r²SCAN predicts that orthorhombic InMg2 (space group Cmmm) has a density ρ of 4.04 g/cc, a cohesive energy of 2.06 eV atom⁻¹ and an electronic density of states at the Fermi level N(EF) of 0.366 per eV per atom.